Calculated properties

Task: estimate the B3PW91 result for Mg1 P2 (Cmce).
Answer: calculated direct gap Eg,dir 1.863 eV

Task: estimate the PET-MAD-S 1.6 (machine-learned potential) result for In1 Mg3 Sn4 (Pmmm).
Answer: G_Hill 10.35 GPa, Hill-averaged Young's modulus 28.82 GPa, νH 0.392, polycrystalline P-wave velocity 3.190 km/s, aggregate shear-wave velocity VS 1.343 km/s and θD from elastic constants 156.8 K

Task: estimate the r2SCAN+SOC result for Al1 Ga1 La4 Ru4 (C2) (-1.2% biaxial strain in the (100) plane).
Answer: electronic density of states near the Fermi level (within about 0.2 eV) 0.487 states/eV per atom

Task: estimate the MACE-MPA-0 (machine-learned potential) result for NaAgGa2Se4 (I-42m).
Answer: compression modulus 39 GPa